crystal, space group, case, theory, mean atomic volume [Å3/atom]
CdHgAsF, R3m, -, PBE, 26.8
As3BiCa3P2Zn6, "P31m, No. 157", uniaxial strain ∥ [11-20]: +1.6%, PBE, 22.0